DFT results

| Formula | Space group | Case | Method | Remark | Result |
|---|---|---|---|---|---|
| (310) monoclinic CuAl surface | #12 | outer planes as cut: Cu/Al/Cu/Al at depths of 0.0/0.2/0.6/0.9 Å, axes: 12.1 × 4.1 × 6.9 Å | rev-vdW-DF2 | not checked against measurements | E_surf (at mid-range chemical potentials) 1.71 J/m^2; E_surf (Al-poor limit) 1.69 J/m^2; E_surf (Al-rich limit) 1.72 J/m^2 |
| Ir(111) surface carrying 3.9 adsorbed hydrogen atoms per nm², with no termination before adsorption | - | removal of one surface atom as IrH(g), 0.76 nm² cell | rev-vdW-DF2//r2SCAN+rVV10 | not checked against measurements; an upper bound | removal energy at the easiest site found, with any ligands taken from the surface 8.69 eV |
| 2H-molybdenum(IV) selenide | - | interstitial magnesium atom (Mg_{i}), with the pure elements as reservoirs | rev-vdW-DF2 with HSE06 band edges | a lower state may be missing; not checked against measurements | formation energy with the Fermi level at midgap 0.41 eV; preferred defect charge q with the electron chemical potential at mid-gap 2 e |
| amorphous In-Ga-Zn oxide (In:Ga:Zn = 1:3:2) | - | In atom (bonded to 5 O; 3.91 Å from the defect) at interstitial H (charge -1; as a hydroxyl; nearest metals Ga at 2.4 Å, Zn at 2.5 Å, In at 3.1 Å, Ga at 3.4 Å and Zn at 3.7 Å) | DFT-r2SCAN | not checked against measurements; a learned potential made the glass; it may ionize in a larger cell; metals trap two of the electrons, and in HSE06 such forms are almost never as stable as charge +1; without the cell's charged background, about 0.2 eV higher per unit of positive charge; with the core hole its sign may differ | In 1s binding energy shift in the initial-state approximation, relative to the In mean in the pristine film -0.21 eV; initial-state In 1s core-level shift (CLS) from the same atom's binding energy in the pristine structure 0.11 eV |
| gas-phase reaction Ir(hfac)(chd) + H2 → IrH(chd) + Hhfac | - | chd: 1,3-cyclohexadiene, hfac: hexafluoroacetylacetonato | PBE0-D3(BJ) | not checked against measurements | enthalpy of reaction at 298 K 169.0 kJ/mol; entropy change of the reaction at 298 K and 1 bar 83 J/(mol K) |
| N2H4/W(110) | - | - | rev-vdW-DF2 | this method missed its lab check on binding energies | harmonic Gibbs free energy of adsorption at 10 Pa and 200 °C -0.54 eV; harmonic Gibbs free energy of adsorption at 10 Pa and 300 °C -0.28 eV; harmonic Gibbs free energy of adsorption at 10 Pa and 400 °C -0.02 eV |
| hydroxylated α-cristobalite SiO2(101) (4.9 OH/nm², single silanols) | - | etch step (*O)2(*S)SiF + HCl(g) → (*O)2SiClF + *SH (HCl breaking the Si-S back bond; S in place of one of the site's O neighbours), 1.63 nm² cell | RPBE//r2SCAN+rVV10 | not checked against measurements | adsorption energy of the pre-reaction complex (negative if exothermic) -0.05 eV; ΔE_rxn from isolated reactants to product 1.46 eV |
| diamond cubic elemental silicon | #227 | defect pair of germanium on a lattice site and an interstitial carbon atom (Ge_{Si}–C_{i}), charge -1, spin 1/2, about Cs symmetry, nucleus: Si with 4 Si at 2.32 to 2.36 Å, 3.69 Å from the atom with the most spin, mean of 2 alike | DFT-HSE06 | - | net spin within the atom's Voronoi cell 0.027 electrons; s-orbital spin population in the atom's PAW sphere 0.003 electrons; p-projected spin magnetization within the atom's PAW sphere 0.006 electrons; d-orbital spin population in the atom's PAW sphere 0.001 electrons |
| bare TiN(100) | - | MoCl5 adsorbed on a full inhibitor layer of hexanethiol (bound by HexSH → C6H13S* + ½ H2; 5.6 per nm²), less one molecule per cell,, 1.78 nm² cell, gas at 10 Pa | transition-state theory on r2SCAN+rVV10 | not checked against measurements; the adsorbed precursor is ionized, so this holds only at about one per cell; with estimated vibrations | log10 of the fractional coverage of physisorbed or chemisorbed intact molecules in equilibrium with the gas at 400 °C, not counting reactions -4.7 |
| hydroxylated wurtzite ZnO(0001), with 5.6 bridging OH per nm² | - | Cl atom (in Cl3Zr; bonded to Zr, and to Zn of the surface; one of 2 alike) of the adsorbed product of the step O-H* + ZrCl4 → O-ZrCl3* + HCl, coverage 0.92 per nm² | r2SCAN+rVV10 | the slab has an unscreened polarization field; the product may have lower forms | bonded Cl–Zr distance 2.63 Å; bond length between adsorbate Cl and surface Zn 2.46 Å; vertical position with respect to the top non-H surface atom prior to adsorption 1.2 Å |
| gaseous PH2(iPr) | - | name: isopropylphosphine | B2GP-PLYP-D3(BJ)//ωB97X-D3(BJ) | - | vertical ionization potential 9.25 eV |
| CH2C(O)CHC(CH)O* → CH2C(O)CHC(C)O* + H* on Mo(321) | - | - | harmonic transition-state theory on RPBE//rev-vdW-DF2 | - | log10 of the forward rate coefficient in s⁻¹ at 200 °C 10.7; log10 of the forward rate coefficient in s⁻¹ at 300 °C 11.2; log10 of the forward rate coefficient in s⁻¹ at 400 °C 11.5; log10 of the reverse rate constant in s⁻¹ at 300 °C, per site at unit coverages 4.6 |
| interstitial hydrogen in amorphous indium zinc oxide (In:Zn = 5:1) | - | - | DFT-HSE06 | a learned potential made the glass; not checked against measurements; leaves out levels buried in the valence band; some of its traps are shallow in r2SCAN, and may ionise in a larger cell | standard deviation over sites of the filled Kohn-Sham defect level (charge -1, as a hydroxyl beside two trapped electrons) 0.29 eV |
| free-standing Hf0.5Zr0.5O2 slab (parent phase: monoclinic P21/c, orientation: (010), cation layers: 6) | - | Hf and Zr in alternate planes, with 1 H2O taken up on each face per 27 Å² cell | PBEsol on r2SCAN+rVV10 geometries | the same calculation in r2SCAN+rVV10 missed its lab check | E_surf (mean of both faces, relative to the crystal and free H2O at 0 K) 0.60 J/m^2; integral adsorption energy per H2O, starting from the uncovered film (negative for exothermic uptake) -1.325 eV |
| gaseous Ru(CO)4 | - | name: tetracarbonylruthenium | ωB97X-D3(BJ) | - | Hirshfeld partial charge on ruthenium 0.16 e; minimum Hirshfeld charge on a single CO ligand -0.08 e; maximum Hirshfeld partial charge among the CO ligands 0.00 e |
| interstitial H in amorphous In-Ga-Zn oxide (In:Ga:Zn = 5:1:6) | - | 162-atom sample no. 6 | DD-PBE0 | a learned potential made the glass; the activation energy is too high, to judge by measurements | Em (long-range, from the deepest site), q = +1 1.23 eV |
| layered hexagonal ZnO alloyed with Be (25% of the cation sublattice), flat layers imposed | - | stress-free, one quasi-random Zn36Be12O48 cell | HSE06 on r2SCAN+rVV10 geometries | not checked against measurements | energy relative to the wurtzite phase 179.4 meV per formula unit |
| 4H-carborundum | - | defect pair of boron incorporated on the carbon sublattice and oxygen incorporated on the carbon sublattice (B_{C}–O_{C}), 4H polytype, charge 0, spin 1/2, on the hexagonal site of C and the quasi-cubic site of C, about Cs symmetry, nucleus: O with 3 Si at 1.81 to 1.88 Å, part of the defect, 2.63 Å from the atom with the most spin | PBEsol on HSE06 geometries | - | ¹⁷O A_iso -170 MHz; electron–nuclear dipolar coupling constant T for ¹⁷O (A∥ = A_iso + 2T) -8.76 MHz; ¹⁷O NQCC 5.62 MHz; net spin within the atom's Voronoi cell 0.101 electrons |
| half-Heusler MgPdSb | - | - | DFT-r2SCAN | not checked against measurements | ρ₀λ figure of merit in the constant-mean-free-path approximation 11.4 ×10⁻¹⁶ Ω m² |
| gas-phase dissociation SnMe(vinyl)⁺ → SnMe + C2H3⁺ | - | - | ωB97M-V//ωB97X-D3(BJ) | not checked against measurements | reaction energy for dissociation at 0 K 3.54 eV |
| Cu | Fm-3m | free-standing 1.14 nm thick (110) film, 9 atomic layers | RPBE on rescaled r2SCAN geometries | not checked against measurements | formation energy per atom relative to the parent bulk crystal at 0 K 0.171 eV/atom; effective surface energy γ_eff at 0 K (excess energy per nominal area) 1.29 J/m^2 |
| the gas-phase reaction TeH(iPr) → Te + C3H8 | - | - | ωB97M(2)//PBE0-D3(BJ) | not checked against measurements; the products need a change of spin | ΔH‡_298K for a single step 156.0 kJ/mol |
| OsO → Os + O (gas phase) | - | - | B2GP-PLYP-D3(BJ)//ωB97X-D3(BJ) | not checked against measurements; a ground state's spin is unsure; lacks the spin-orbit correction | energy required to break the bond at T = 0 K 5.13 eV |
| alpha-gallium sesquioxide | #167 | interstitial carbon atom (C_{i}), with the pure elements as reservoirs | r2SCAN with HSE06 band edges | a lower state may be missing; an unsure finite-size correction; not checked against measurements | formation energy with the Fermi level at midgap 1.74 eV; preferred defect charge q with the electron chemical potential at mid-gap 4 e |